intermetallic Ti3Rh2Pt2 [C2/m], Zn substituting for Pt, 1 in 8; HISS; near-Fermi-level density of states (DOS, window half-width ≈ 0.4 eV): 0.428 states/eV per atom
intermetallic TiTa2Ru6Al3 [P-3m1], W substituting for Ta, 25% W; LDA; near-Fermi-level density of states (DOS, window half-width ≈ 0.4 eV): 0.362 states/eV per atom
Zr8C3N2 [C2/m]; GGA-PBEsol; near-Fermi-level density of states (DOS, window half-width ≈ 0.4 eV): 0.402 states/eV per atom; VRH shear modulus G: 101.0 GPa; Young's modulus (Voigt–Reuss–Hill average): 251.6 GPa; Poisson's ratio from the Hill-averaged bulk and shear moduli: 0.246; aggregate compressional wave velocity V_P: 6.713 km s⁻¹; speed of sound (shear waves, polycrystal): 3.895 km s⁻¹
YZr3N4 (yttrium zirconium nitride) [Cmmm], neutral vacant Zr site (site 1 of 2), 32-atom cell; HSE; near-Fermi-level density of states (DOS, window half-width ≈ 0.4 eV): 0.194 states/eV per atom
intermetallic Au5In [R32]; OFR2; near-Fermi-level density of states (DOS, window half-width ≈ 0.4 eV): 0.300 states/eV per atom
Y6C2N [C2/m], neutral C antisite on the N site, 36-atom cell; GGA-PBEsol; near-Fermi-level density of states (DOS, window half-width ≈ 0.4 eV): 0.812 states/eV per atom
Ba2AlTe4 (barium aluminum telluride) [P21/m]; GGA-PBEsol (remark: doubtful); near-Fermi-level density of states (DOS, window half-width ≈ 0.4 eV): 0.029 states/eV per atom
Y6N5F [C2/m]; HSE; near-Fermi-level density of states (DOS, window half-width ≈ 0.4 eV): 0.182 states/eV per atom
intermetallic Al2Fe25 [R-3m], far pair; r²SCAN; near-Fermi-level density of states (DOS, window half-width ≈ 0.4 eV): 0.774 states/eV per atom; spin polarization near the Fermi level: -67.26 %; net spin magnetic moment per cell: 68.37 μ_B; largest on-site spin moment: 2.907 μ_B
Ba2Zn2SiSn [P-6m2], Eu substituting for Ba, 1 in 8; GGA-PBEsol; near-Fermi-level density of states (DOS, window half-width ≈ 0.4 eV): 0.715 states/eV per atom; spin polarization near the Fermi level: 46.49 %; net spin magnetic moment per cell: 7.165 μ_B; largest on-site spin moment: 6.856 μ_B
intermetallic TiRh3 [Pm-3m], Pb substituting for Ti, 1 in 8; r²SCAN; near-Fermi-level density of states (DOS, window half-width ≈ 0.4 eV): 0.812 states/eV per atom
intermetallic FeCo2Pt [P4/mmm]; LDA; near-Fermi-level density of states (DOS, window half-width ≈ 0.4 eV): 1.260 states/eV per atom; spin polarization near the Fermi level: -18.76 %; largest on-site spin moment: 2.594 μ_B
intermetallic Ta2W3 [R-3m]; LDA; near-Fermi-level density of states (DOS, window half-width ≈ 0.4 eV): 0.471 states/eV per atom
orthorhombic SrCuO2; HSE; near-Fermi-level density of states (DOS, window half-width ≈ 0.4 eV): 0.119 states/eV per atom
Ca5InSi2 [Fmmm]; MS-B86bl; near-Fermi-level density of states (DOS, window half-width ≈ 0.4 eV): 0.562 states/eV per atom
LaCu2GaSn [P4/nmm], neutral Ga-on-Sn antisite, 30-atom cell; r²SCAN; near-Fermi-level density of states (DOS, window half-width ≈ 0.4 eV): 0.439 states/eV per atom
intermetallic YPt2Cu2 [I4/mmm], neutral Cu interstitial, 25-atom cell; r²SCAN; near-Fermi-level density of states (DOS, window half-width ≈ 0.4 eV): 0.352 states/eV per atom
ordered IrIn0.5Ga0.5 [P4/mmm], Al substituting for Ga, 1 in 8; r²SCAN; near-Fermi-level density of states (DOS, window half-width ≈ 0.4 eV): 0.304 states/eV per atom
intermetallic Zr5ZnSn3 [P63/mcm]; BEEF-vdW; near-Fermi-level density of states (DOS, window half-width ≈ 0.4 eV): 0.742 states/eV per atom
Sr2Zn4InAl3 [P-4m2], neutral Sr interstitial, 30-atom cell; HSE; near-Fermi-level density of states (DOS, window half-width ≈ 0.4 eV): 0.319 states/eV per atom
TaNbC2 [P31m], neutral Nb-on-Ta antisite (3-fold site), 36-atom cell; r²SCAN; near-Fermi-level density of states (DOS, window half-width ≈ 0.4 eV): 0.463 states/eV per atom
Ta2W3C5 (tantalum tungsten carbide) [P-6m2], Nb substituting for Ta, 25% Nb; r2SCAN-L; near-Fermi-level density of states (DOS, window half-width ≈ 0.4 eV): 0.437 states/eV per atom
Sc5Ge3 (scandium germanide) [P63/mcm]; HSE12s; near-Fermi-level density of states (DOS, window half-width ≈ 0.4 eV): 0.449 states/eV per atom
Rb2TcCl6 (rubidium technetium chloride) [Fm-3m], neutral vacant Tc site, 36-atom cell; r2SCAN+SOC; near-Fermi-level density of states (DOS, window half-width ≈ 0.4 eV): 0.792 states/eV per atom